DFT results

We ran PBEsol on a two-dimensional crystal of In4TeSeS2 (-2% uniaxial strain in its plane, at right angles to a shortest lattice vector) (remark: doubtful) and found that its harmonic mean of the directional hole effective masses is 0.300 m_0. We ran PBE on gold aluminum titanium oxide (AuAlTi2O6) (No. 25) (at 15 GPa) and found that its harmonic mean of the directional hole effective masses is 1.604 m_0.